{"compound": "the gas-phase dissociative electron attachment e⁻ + SnCl2(OH)2 → SnCl2(OH)⁻ + OH", "method": "ωB97M-V//ωB97X-D3(BJ)", "remark": "not checked against measurements", "minimum energy thermochemically required for the reaction at 0 K [eV]": -0.18}